Within HSE06 on r2SCAN geometries, an O atom (bonded to 3 In and 1 Ga; 2.91 Å from the defect) at an O vacancy holding one H (charge -1; as H on metal; the missing O was bonded to 2 In and 1 Ga; nearest metals Zn at 1.7 Å, In at 2.0 Å, In at 2.5 Å, Zn at 3.0 Å and Ga at 3.5 Å) in amorphous InGaZnO4 (cooled at 270 K/ps) (remark: such values missed their lab check; a learned potential made the glass; it may ionize in a larger cell; metals trap two of the electrons, and in HSE06 such forms are almost never as stable as charge +1) is found to have an oxygen-17 quadrupolar coupling C_Q of 2.22 MHz.